First-principles data

Compound; Space group; System; Method; Remark; Result
amorphous InGaZnO4 with a surface OH density of 6.9 nm⁻²; -; Cl atom (bonded to Ga of the surface) of reacted MoO2Cl2 (split into ClMoO2 (on O) and Cl (on Ga)), coverage 0.86 per nm²; PBEsol ΔSCF on r²SCAN+rVV10 geometries; "not checked against measurements; one small patch, and a learned potential made the glass; the surface is metastable, as it has a lower form; other products may be lower"; Cl 2p3/2 CLS vs. Mo-bonded Cl in gas-phase MoO2Cl2 -3.13 eV
amorphous 2:1:1 indium-gallium-zinc oxide; -; "In atom (bonded to 5 O; to 6 O without the defect; 2.68 Å from the defect) at an O vacancy (charge +2; the missing O was bonded to 1 In, 2 Ga and 1 Zn; nearest metals Ga at 2.1 Å, Ga at 2.2 Å, In at 2.7 Å, Ga at 3.0 Å and Zn at 3.1 Å)"; LAK on r²SCAN geometries; "such values missed their lab check, which had only other elements; a learned potential made the glass; includes a lasting rearrangement of the glass"; quadrupole coupling constant C_Q of ¹¹⁵In 263 MHz
adsorbed SiH2F2 on the Si-terminated (011) surface of MnP-type RhSi (axis convention b < a < c); -; -; r²SCAN+rVV10//rev-vdW-DF2; "the same calculation in rev-vdW-DF2 missed its lab check; some starts fell apart, so it may be short-lived"; "binding energy to the surface (negative if bound) -0.67 eV; ΔEf (vs. HF(g), SiH4(g), H2(g)) -3.28 eV"
rutile germanium dioxide; P4_2/mnm; point defect Ru_Ge, in its lowest form at each charge; HSE06; "the supercell may bias an open shell's anisotropy; not checked against measurements"; "lowest eigenvalue of the elastic dipole tensor in charge state 0 (positive for lattice expansion) 3.3 eV; middle principal value of the elastic dipole tensor Pij at q = 0 (positive = expands the crystal) 6.3 eV; largest principal value of the elastic dipole tensor in charge state 0 (positive for lattice expansion) 11.7 eV"
isolated neutral Sc–Pd atom pair; -; lowest electronic state found, relative to the separate atoms; scalar-relativistic Hartree-Fock; not checked against measurements; "energy relative to the separated atoms at R = 1.2 Å 45.98 eV; energy relative to the separated atoms at R = 1.3 Å 28.99 eV; energy relative to the separated atoms at R = 1.4 Å 18.19 eV; energy relative to the separated atoms at R = 1.5 Å 11.31 eV; energy relative to the separated atoms at R = 1.6 Å 6.977 eV; energy relative to the separated atoms at R = 1.8 Å 2.604 eV"
the aqueous cleavage of the Si-C bond of Si(OH)3-C2H5 (a cluster model of a low-k film, as made or after a plasma) by HF; -; 3 further explicit waters, etchant at 1 mol/L, associative path; ωB97M-V/SMD//B3LYP-D4; this method missed its lab check; "electronic energy of the reactant complex relative to the isolated reactants -40.2 kJ mol⁻¹; Eel(TS1) − Eel(separated reactants) for Si–F bond formation with H transfer 13.1 kJ mol⁻¹; Eel(adduct intermediate) − Eel(separated reactants) -3.0 kJ mol⁻¹; ΔE(TS2, Si–C cleavage + H transfer) vs. separated reactants 103.8 kJ mol⁻¹; E_elec(PC) rel. to isolated reactants -148.1 kJ mol⁻¹"
O interstitial at the asymmetric Σ75 (3 -4 0)/(2 -11 10) GB (θ = 52.2°) in CsCl-structured NiAl; -; site ranked 73 of 141 from the most stable by a learned potential, 0.81 solute atoms per nm²; PBEsol; "not checked against measurements; it moved off that site as it relaxed; may depend on the cell's size"; segregation energy relative to the most stable site in bulk NiAl (negative if bound) -1.33 eV
single Nb atom on free-standing monolayer 1H-WS2 with a V_WS3 vacancy complex (one W and three neighbouring S, cut from the upper face); -; where it lands from above, in a periodic sheet of 77 atoms; HSE06+rVV10 on r²SCAN+rVV10 geometries; -; "highest occupied eigenvalue aligned to the electrostatic vacuum potential on the atom's side -5.73 eV; lowest unoccupied molecular orbital (LUMO) energy with respect to the vacuum on the atom's side of the sheet -5.06 eV"
chlorine-passivated Si(100)-2×1 surface with a single Cl on every dimer atom; -; C atom (bonded to 2 H, N and C) of intact adsorbed BuNH2, coverage 0.85 per nm²; PBEsol ΔSCF on r²SCAN+rVV10 geometries; not checked against measurements; core-level C 1s binding-energy shift (relative to C bonded to 2 H, N and C in gaseous BuNH2) 0.21 eV
clean Mo(110); -; "surface Mo atom (bonded to 10 Mo, and to Cl of the adsorbate; level with the adsorbate-free surface's top heavy atom; one of 9 alike) beside reacted SnCl4 (split into Sn (on Mo) and 4 × Cl (on Mo)), coverage 0.89 per nm²"; RPBE ΔSCF on r²SCAN+rVV10 geometries; "its lab check passed, but had no case like this; other products may be lower"; "Mo 3d5/2 core-level binding energy (CLBE, Fermi-level reference, aligned to one measured peak) 227.71 eV; Mo 3d5/2 core-level shift with respect to the substrate line -0.18 eV"
hydrogen interstitial (H_i) in amorphous In2O3; -; 180-atom sample no. 7; r2SCAN; "a learned potential made the glass; not checked against measurements"; "mean relative energy of all O-site configurations vs. the lowest-energy structure found, charge +1 0.96 eV; SD of the energy over all O sites, q = +1 0.40 eV"
aluminum (Al); Fm-3m; (111) cleavage with P replacing Al atoms at the fracture plane, 3.63 P per nm² or 1 per 4 primitive cells of the plane, neutral cell, cut between atomic planes 2.30 Å apart; r2SCAN; this method missed its lab check; "change in relaxed ideal work of fracture per P atom (energy at the new surface minus that in the bulk, negative if embrittling) -0.90 eV; change in relaxed work of separation ΔW_sep/W_sep,0 relative to the pure crystal -27.8 %"
LiRhGa2; Fm-3m; (001) top surface, current in that plane and perpendicular to [110], single crystal with fully diffuse surfaces; r²SCAN + a Boltzmann size-effect model; "not checked against measurements; its bulk resistivity comes from a calculation that missed its lab check"; "resistivity of a 5 nm wide square wire at 295 K 32.6 micro-ohm cm; resistivity of a 10 nm wide square wire at 295 K 24.0 micro-ohm cm; resistivity of a 20 nm wide square wire at 295 K 20.0 micro-ohm cm"
H_i near the a-Al2O3/a-In3GaZn2O8 interface; -; 3.2 Å into the amorphous Al2O3 from interface 1, bonded to 1 O at charge +1, bonded to 2 Al + 1 Zn at charge -1; TASK; "one site in one model; one charge is only metastable; the same calculation in HSE06 missed its lab check"; Et − Ev (+1/0), a-In3GaZn2O8 4.86 eV
gaseous SnH3(SiH3); -; name: trihydrido(silyl)tin; ωB97X-D3(BJ); -; "center–ligand internuclear distance R(Sn–H) 1.702 Å; R_Sn–Si 2.533 Å; H–Sn–H angle 108 °; H-Sn-Si bond angle 111 °"
hexagonal La2O3; P-3m1; Hf migration by the interstitial mechanism, path: the lowest for long-range travel within one plane, charge +4; PBEsol; not checked against measurements; "Em 1.50 eV; activation volume for migration (positive when the barrier increases with pressure) 6.6 Å^3; strain derivative of the migration barrier for biaxial strain in the (001) plane (tensile positive) -11 meV/%; (∂Em/∂ε)_min over orientations, uniaxial stress along [100], tension positive -61 meV/%; highest change in migration barrier per unit tensile strain over all orientations, uniaxial stress along [100] 48 meV/%"
RuCp2 adsorbed on amorphous SiO2 with 4.1 OH per nm²; -; coverage 0.69 per nm², intact; RPA@PBEsol//r²SCAN+rVV10; "not checked against measurements; one small patch, and a learned potential made the glass; the surface is metastable, as it has a lower form"; ΔE_ads (negative means binding) -0.75 eV
gas-phase ion-pair formation e⁻ + benzotriazole → C6H4N3⁺ (SMILES c1ccc2c(c1)[N]N=N2) + H⁻ + e⁻; -; -; r²SCAN-D4//ωB97X-D3(BJ); "not checked against measurements; a ground state's spin is unsure"; thermochemical threshold at 0 K 12.87 eV
substitutional N at the O site in a-InGaZnO with In:Ga:Zn = 2:3:1; -; at an O site originally bonded to Ga at 1.91 Å, Zn at 1.95 Å, Zn at 1.98 Å, In at 2.20 Å; r2SCAN; "a learned potential made the glass; not checked against measurements, and a related check on crystals missed; a single hole may be bound too weakly; one site in one model; includes a lasting rearrangement of the glass"; effective U of the defect -0.03 eV
gas-phase negative ion formation via e⁻ + CClBr3 → CBr3 + Cl⁻; -; -; CCSD(T)//ωB97X-D3(BJ); not checked against measurements; thermochemical threshold at 0 K -0.63 eV
amorphous GaZnO_x (Ga/Zn = 1/2); -; "O atom (bonded to 2 Ga and 1 Zn; 2.42 Å from the defect) at an O vacancy holding two H (charge 0; as two H on metals; the missing O was bonded to 1 Ga and 3 Zn; nearest metals Zn at 1.6 Å, Ga at 1.9 Å, Zn at 1.9 Å, Zn at 3.0 Å and Zn at 3.2 Å)"; LAK on r²SCAN geometries; "such values missed their lab check; a learned potential made the glass"; NQCC C_Q for ¹⁷O -4.31 MHz
reaction SnH3(NH2)(g) + e⁻ → SnH3⁻(g) + NH2(g); -; -; CCSD(T)//ωB97X-D3(BJ); not checked against measurements; thermochemical threshold at 0 K 1.27 eV
antipolar Pbca ZrO2 (100) slab in vacuum (6 cation layers); -; indexed on a 10.1 × 5.3 × 5.1 Å cell, with 1 NH3 taken up on each face per 27 Å² cell; r²SCAN+rVV10; "the same calculation in HSE06 missed its lab check; sensitive to the arrangement of H; the k-mesh can miss a band edge"; ionisation potential from the bulk valence band maximum averaged over the two faces 5.77 eV
gas-phase reaction ZnCl2 + HF → ZnFCl + HCl; -; -; CCSD(T)//PBE0-D3(BJ); "not checked against measurements; the saddle lies below the separated products; the barrier from the reactants' complex may be much higher"; HTS − ΣH(separated reactants) at 298 K, one step 32.2 kJ mol⁻¹